DFT results

When rhombohedral Ta₂W₃Ti₂ [No. 166] is calculated with hybrid DFT (HSE06), the E_f is 0.05 eV/atom. When cubic Ti₄NiPt₃Ge₄ [No. 215] is calculated with MS2 (remark: doubtful: it includes the strain energy of another functional's geometry), the energy relative to the composition-weighted average of TiPtGe and TiNiGe in their F-43m forms is 15.40 meV atom⁻¹. When hexagonal ScPt₂Zn₃ [No. 191] (+1% biaxial strain in the (0001) plane, other dimensions held) is calculated with hybrid DFT (HSE06), the lowest optical phonon frequency at Γ (imaginary shown as negative) is 47.15 cm-1. We ran DFT (r2SCAN) on V3GeS8 [Immm] and found that its average distance from Ge to its 6 nearest neighbors is 2.414 Å.